DFT results

- Co3Pd in R-3m, -3% biaxial strain in the (0001) plane: PBEsol strain normal to the (0001) plane 1.935 %
- Ce3ZrO8 in P4/mmm: SevenNet-l3i5 (machine-learned potential) volume 13.0 Å³ per atom
- RhAuSn2 in P-3m1: PBEsol density of states within about 0.2 eV of the Fermi level 0.447 states/eV per atom, mean Fermi velocity 8.106 10⁵ m/s
- WTa3Se2Te6 in P3m1: revPBE (remark: doubtful) density of states within about 0.4 eV of the Fermi level 0.606 states/eV per atom
- YScSi2O7 in C2, (001)-plane biaxial strain: +2%: PBE energy relative to the unstrained cell 6.279 meV/atom, mean in-plane stress, positive in tension 4.170 GPa
- TiRu3O8 in C2/m, [001] axis strained by -3%, remaining dimensions unchanged: optB88-vdW density of states within about 0.4 eV of the Fermi level 0.680 states/eV per atom, energy relative to the unstrained cell 8.454 meV/atom, uniaxial stress, positive in tension -8.358 GPa
- NaCl-type SrTe, (001)-plane biaxial strain: +3%: PBE (remark: doubtful) electron effective mass 0.38 electron masses
- PbTiI6 in R3: MS2 (remark: doubtful: it includes the strain energy of another functional's geometry) formation energy -0.83 eV per atom
- La-123 (LaBa2Cu3O7): PBEsol (remark: doubtful) density of states within about 0.4 eV of the Fermi level 0.361 states/eV per atom
- TaNbTe2Se2, sheet: PBE density of states within about 0.2 eV of the Fermi level 0.777 states/eV per atom
- GeSi3O8 in C2: PBEsol volume 14.8 Å³ per atom
- ScBN2 in P-62m: LDA volume 10.1 Å³ per atom
- AgCuIn4 in I422: PBEsol volume 20.4 Å³ per atom
- PSeS in C2/m: vdW-DF-C09 computed smallest direct gap 0.593 eV
- Ag3Cl2Br in P-6m2: HSE06 computed smallest direct gap 2.056 eV
- CrFeNi2P2 in P-62m, (0001)-plane biaxial strain: +3%: PBEsol magnetic moment 0.67 μB per atom
- CuScW2O8 in P2: LAK (remark: doubtful) electron effective mass 2.61 electron masses
- LiLaHfTiO6 in F-43m, under 5 GPa: r²SCAN computed smallest direct gap 2.960 eV
- NaLaHfSnO6 in I-4, ε_[110] = -0.8%, uniaxial: PBEsol volume 12.9 Å³ per atom
- HfSnS4 in C2/m: rev-vdW-DF2 volume 22.8 Å³ per atom
- InGaSe2 in P-6m2: PBE+D3(BJ) (remark: without LO-TO splitting) highest zone-center phonon 296 cm⁻¹
- Ga4AlP5 in Cm, +2% biaxial strain in (001), no Poisson relaxation: HSE06@PBE computed smallest direct gap 2.231 eV
- MgCdZn2S4 in P3m1, +1.5% biaxial strain in the (0001) plane, other dimensions held: PBEsol electron effective mass 0.17 electron masses
- willemite-II Si3N4 in I-43d, -1.5% biaxial strain in (111), no Poisson relaxation: HSE06@PBE computed band gap 5.54 eV; vs experimental value: unstrained Si3N4 (amorphous): band gap 5.0 eV (298 K)
- NbFeSb in F-43m: r²SCAN shear modulus (Hill average) 88.88 GPa, Young's modulus (Hill average) 228.9 GPa, elastic constant C11 342.4 GPa, elastic constant C12 98.63 GPa, elastic constant C44 71.82 GPa
- SnSi5 in Imm2: PET-OMat-S (machine-learned potential) lowest optical phonon at the zone centre (negative if imaginary) 93.80 cm⁻¹
- layered perovskite Li2SrTa2O7 in I4/mmm: PBE hole mass (harmonic mean over directions) 1.593 m_e
- WMoSe2Te2 in Pm, ε_[100] = -1%, uniaxial: rev-vdW-DF2 computed band gap 0.00 eV
- HfTi7Si8 in Cm: r²SCAN shortest distance from Si to its first shell of neighbours 2.364 Å, longest distance from Si to its first shell of neighbours 2.807 Å
- WMoSi4 in C2/m, (001)-plane biaxial strain: +2%: PBEsol density of states within about 0.2 eV of the Fermi level 0.106 states/eV per atom, energy relative to the unstrained cell 16.47 meV/atom, mean in-plane stress, positive in tension 9.800 GPa
- Mn4InAlB4 in Cmmm, ferromagnetic configuration: WC (remark: doubtful: it includes the strain energy of another functional's geometry) formation energy -0.31 eV per atom
- half-Heusler TiCoSb in F-43m: PBEsol electron effective mass 2.07 electron masses